Q: What does r2SCAN+SOC give for K<sub>3</sub>VSe<sub>4</sub> [I-43m]?
A: The electron effective mass is 1.14 m_0.

Task: estimate the HSE06 hybrid DFT result for MgZn<sub>3</sub>S<sub>2</sub>Se<sub>2</sub> [Cmm2].
Answer: calculated energy gap 2.94 eV

Task: estimate the r2SCAN meta-GGA result for GeSn6C [P3m1].
Answer: lowest zone-centre optic mode frequency (negative when imaginary) 30.11 cm-1

When unstrained Bi2O3 (α, monoclinic, P21/c) is measured, the band gap is 2.85 eV.
Task: estimate the MS0 result for bismite (Bi<sub>2</sub>O<sub>3</sub>) (+1.6% biaxial strain parallel to (001), zero out-of-plane strain).
Answer: calculated energy gap 2.53 eV

Task: estimate the DFT (PBEsol) result for Na<sub>2</sub>LaTlI<sub>6</sub> [R3].
Answer: formation energy per atom -1.39 eV per atom

Task: estimate the r2SCAN+D3(BJ)-ATM result for Al<sub>4</sub>TiSnO<sub>10</sub> [Amm2].
Answer: calculated energy gap 3.73 eV

Q: What does r2SCAN meta-GGA give for ZrAuIn [F-43m]?
A: The a-axis length is 6.470 Å, the volumetric mass density is 9.883 g/cc, the average nearest-neighbor distance ⟨d<sub>NN</sub>⟩ is 2.802 Å and the shortest interatomic distance involving Au is 2.802 Å.

Q: What does HISS give for Zn<sub>2</sub>Al [C2/m]?
A: The DOS within ~0.2 eV of E<sub>F</sub> is 0.243 states/eV per atom.